Computed values

r²SCAN+rVV10 run on C12H9N5PtS2 [P-1] finished: energy of formation = 0.04 eV per atom
r2SCAN run on Rb2SnO2S [Cmcm] finished: energy of formation = -1.61 eV per atom